1. adsorbate-free Mo(110), S atom (bonded to 4 Mo of the surface) of reacted H2S (split into S (on Mo) and 2 × H (on Mo)), 0.89 nm⁻² coverage: PBEsol ΔSCF on r2SCAN+rVV10 geometries (remark: other products may be lower) S 2p3/2 core-level binding energy (CLBE, Fermi-level reference, aligned to one measured peak) 161.81 eV
2. monoclinic P21/c ZrO2 with 6.25% cation-site Yb doping and 1.56% of O sites vacant for charge compensation, fully relaxed, single Zr30Yb2O63 SQS: DFT-PBEsol (remark: not checked against measurements) total energy relative to the ferroelectric orthorhombic phase (Pca21) -45.8 meV per formula unit
3. Al0.67Sc0.33N in the flat-layer P6_3/mmc-type hexagonal structure (planarity imposed), 8.33% of cation sites occupied by La, in-plane cell vectors of the wurtzite phase's (0001) plane scaled by 0% biaxial strain, one special quasi-random Al28Sc16La4N48 cell: r2SCAN+rVV10 effective CN of Al 3.4, mean bond distance of Al to its bonded neighbours 1.862 angstrom, effective CN of Sc 4.0, mean bond distance of Sc to its bonded neighbours 2.049 angstrom, effective CN of La 4.3, mean bond distance of La to its bonded neighbours 2.278 angstrom
4. InGaZnO4 (amorphous, low density, 5.24 g/cm³), Ga atom (with a share of the trapped electrons; neighbours O at 1.84, 2.00 and 2.08 Å; nearest metal Zn at 2.75 Å; 1.44 Å from the defect) at an O vacancy (charge 0; the missing O was bonded to 1 Ga and 2 Zn; nearest metals Ga at 1.4 Å, Zn at 1.6 Å, Zn at 2.4 Å, Zn at 3.2 Å and In at 3.5 Å): DFT (r2SCAN) (remark: a learned potential made the glass) gain ΔN_s in sphere-integrated s-state occupation, referenced to the same atom in the defect-free system 0.14
5. the sublimation 1/2 Mg2(dmamp)2(acac)2(s) → MgC11H21NO3(g), molecular crystal, space group P-1, 1 formula unit per primitive cell: rev-vdW-DF2 (remark: this method missed its lab check on differences between like compounds) Δ_subE_ZPE -5.8 kJ mol⁻¹
6. HfO2 in the tetragonal P42/nmc structure with Co replacing 9.38% of the cations, charge-balanced by vacancies on 4.69% of the O sites, fully relaxed, single Hf29Co3O61 SQS: HSE06 on r2SCAN+rVV10 geometries (remark: not checked against measurements; the tetragonal cell is distorted, and is tetragonal only on average) calculated E_g (counting any defect levels) 4.30 eV
7. gallium mononitride (P63mc, no. 186), hexagonal wurtzite, tensile loading parallel to [0001], cell otherwise free to deform: DFT (r2SCAN) lowest phonon frequency at 12.5% tensile strain (small-supercell wavevectors, translational modes excluded, negative if imaginary) 2.98 THz
8. the gas-phase dissociative ionization e⁻ + AlCl(NMe3) → AlCl + NMe3⁺ + 2 e⁻: B2GP-PLYP-D3(BJ)//ωB97X-D3(BJ) (remark: not checked against measurements) 0 K thermochemical threshold energy 8.34 eV
9. In-Ga-O in the amorphous phase (In:Ga at. ratio 2:1), 24 Ga atoms, quenched, defect-free, sample ID 2: DFT (r2SCAN) (remark: such values missed their lab check; a learned potential made the glass) average magnitude of the ⁷¹Ga quadrupole coupling constant C_Q over all Ga atoms 16.0 MHz, mean absolute ⁷¹Ga C_Q of the 10 GaO4 sites 18.4 MHz, mean absolute ⁷¹Ga C_Q of the 10 GaO5 sites 13.5 MHz, mean absolute ⁷¹Ga C_Q of the 4 GaO6 sites 16.6 MHz
10. calcium cobalt silicide (CaCo2Si2) (I4/mmm, no. 139), r2SCAN-optimized geometry: LAK + Boltzmann transport with a constant relaxation time (remark: the same calculation in r2SCAN missed its lab check on Hall coefficients for a constant mean free path) low-field Hall coefficient R_0 for H ∥ a at T = 295 K 2.87 ×10⁻¹⁰ m³/C, low-field ordinary Hall coefficient R_H at 295 K for B ∥ c -0.698 ×10⁻¹⁰ m³/C, ordinary Hall coefficient R_0 in the weak-field limit at 295 K, averaged over directions (negative for electron-like carriers) 1.68 ×10⁻¹⁰ m³/C
11. amorphous MoO3 with 4.1 OH per nm² (a model of molybdenum's native oxide), reaction C2H5O* → C2H4O + H* at a full inhibitor layer of ethanol (bound by EtOH + OH* → C2H5O* + H2O; 3.4 per nm²), 1.46 nm² cell: HSE06-D3(BJ)//r2SCAN+rVV10 (remark: r2SCAN+rVV10 missed its lab check on layers' densities and losses; one patch of a glass that a learned potential made) reaction energy including product desorption 0.96 eV
12. α-cristobalite SiO2(101) with 4.9 single silanols per nm², reaction O-H* + B2H6 → O-B2H5* + H2 (first ligand exchange), 1.63 nm² cell: transition-state theory on rev-vdW-DF2//r2SCAN+rVV10 (remark: r2SCAN+rVV10 missed its lab check on barriers; a lower path may exist; other bonds change too) log₁₀ of the rate of crossing the barrier from the gas, per free site, in s⁻¹, at p = 1 Torr and T = 100 °C -7.2, log₁₀ of the rate of crossing the barrier from the gas, per free site, in s⁻¹, at p = 1 Torr and T = 200 °C -5.3, log₁₀ of the rate of crossing the barrier from the gas, per free site, in s⁻¹, at p = 1 Torr and T = 300 °C -4.0, log₁₀ of the rate of crossing the barrier from the gas, per free site, in s⁻¹, at p = 1 Torr and T = 400 °C -3.1, common logarithm of the rate constant in s⁻¹ for the adsorbed reactant to cross the barrier at 100 °C 0.0, common logarithm of the rate constant in s⁻¹ for the adsorbed reactant to cross the barrier at 200 °C 2.4